Calculated properties

Task: estimate the DD-RSH-CAM result for Rb$_{2}$PtS$_{2}$ (Immm).
Answer: calculated band gap 3.25 eV